PBEsol gives trigonal AgCuGe2 (No. 164) an electrical resistivity at 300 K of 16 uOhm cm.